DFT results

formula  space group  functional  remark  result
Li2CdBr4  I-42m, tetragonal  r2SCAN+rVV10, for one domain at 0 K  -  size of the longitudinal piezoelectric coefficient d along c 0.0 pC/N
CaCu2SiSe4  I222  r2SCAN meta-GGA  -  net moment 0.0 μB per atom
ScAl3O6  Cm  r2SCAN meta-GGA  -  electronic permittivity 3.28; lowest optical vibration at Γ 149 cm⁻¹; highest vibration at Γ, with the longitudinal shift 929 cm⁻¹
divanadium pentoxide  C2/m, monoclinic  r2SCAN+rVV10  -  hole mass in the heaviest direction 14.11 mₑ; holes' distance to the next band at their edge 0.39 eV; electrons' least distance to the next band, among the states near their edge 0.01 eV; holes' least distance to the next band, among the states near their edge 0.09 eV; mean electron mass within the layers 3.16 mₑ
YCCl  C2/m  r2SCAN+rVV10  -  spin polarisation of the current, negative for the minority spin 0.0 %; root-mean-square Fermi velocity 7.13 10⁵ m/s; lowest plasma frequency of any direction 0.17 eV; resistivity times mean free path 24.0 10⁻¹⁶ Ω m²; resistivity times mean free path, along the best axis 12.8 10⁻¹⁶ Ω m²; highest plasma frequency of any direction 5.52 eV
KRh2P2  I4/mmm, tetragonal  r2SCAN meta-GGA  -  share of sunlight that a flat surface absorbs 61 %; plasmonic quality −ε1/ε2 at 633 nm 0.00; reflectance at 633 nm 32 %
ScBi  P63/mmc  GGA-PBEsol  -  net moment 0.0 μB per atom
BiCl3  R-3c  an optimally tuned hybrid (PBE-based)  -  tuned share of exact exchange at short range 38.1 %; spread of the Wannier function that it's tuned on 1.35 Å²
sodium lutetium sulfide  R-3m, rhombohedral  r2SCAN meta-GGA  -  density 5.04 g/cm³; energy above competing phases -175 meV/atom; cohesive energy 4.93 eV/atom
YbAg3  Pm-3m, cubic  GGA-PBE  -  energy of formation -0.1 eV per atom
ordered HgBr0.5Cl0.5  Pnma, orthorhombic  r2SCAN meta-GGA  -  density 7.14 g/cm³; energy above competing phases 2 meV/atom; cohesive energy 1.50 eV/atom
MgRh6PbB  F-43m, cubic  a learned potential, quasi-harmonic to first order, on a structure that the potential relaxed and DFT didn't  -  mean linear thermal expansion at 300 K by a learned potential 8.8 10⁻⁶/K; mean linear thermal expansion from 300 to 1000 K by a learned potential 9.4 10⁻⁶/K; mean Grüneisen parameter at 300 K by a learned potential 2.00; thermal pressure coefficient at 300 K by a learned potential 5.28 MPa/K; thermal expansion along a at 300 K by a learned potential 8.8 10⁻⁶/K; thermal expansion along b at 300 K by a learned potential 8.8 10⁻⁶/K
anti-Ruddlesden–Popper Ba4As2O  -  a calculation of effective masses (r2SCAN on HSE06's structure, without spin-orbit coupling)  -  hole mass in the lightest direction 0.34 mₑ; hole mass in the heaviest direction 2.00 mₑ; holes' distance to the next band at their edge 0.00 eV; electrons' least distance to the next band, among the states near their edge 0.50 eV; holes' least distance to the next band, among the states near their edge 0.00 eV; mean mass of the heavier carrier in r2SCAN 0.47 mₑ
In2Sn17  P1, triclinic  r2SCAN+rVV10  -  volume 36 Å³ per atom
potassium calcium triiodide  R-3, rhombohedral  r2SCAN+rVV10  -  net moment 0.0 μB per atom
Lu2ScIr3  P-3m1, trigonal  r2SCAN meta-GGA  -  volume 18 Å³ per atom
Nb3N4  P63/m, hexagonal  r2SCAN, from the optical spectrum  -  plasma energy of the free electrons 2.37 eV
Ho3Mg2Si2P2  R-3m, rhombohedral  r2SCAN meta-GGA  -  volume 22 Å³ per atom
LiSCN  C2/m  r2SCAN+rVV10  -  net moment 0.0 μB per atom
SrRh2Sb2  I4/mmm, tetragonal  r2SCAN meta-GGA  -  volume 23 Å³ per atom
PdTl2  I4/mcm  r2SCAN meta-GGA  -  net moment 0.0 μB per atom
tetragonal holmium digermanate  -  r2SCAN meta-GGA  without LO-TO splitting  top optical phonon 892 cm⁻¹
Ti(SCN)2S  P1, triclinic  r2SCAN+rVV10  -  volume 19 Å³ per atom
SnIF  Pnma, orthorhombic  r2SCAN+rVV10  -  energy of formation -1.5 eV per atom